DFT results

| formula | theory | remark | result |
|---|---|---|---|
| TiN(001)–KBr(110) interface | r2SCAN+rVV10 with HSE06 band edges | - | electron barrier 1.36 eV |
| Fd-3m Fe3O4(100) on P4/nmm ThOS(001) | r2SCAN+rVV10 with HSE06 band edges | this method failed a lab check: a barrier's change between two metals on one substrate | electron barrier -0.264 eV; hole barrier 2.11 eV |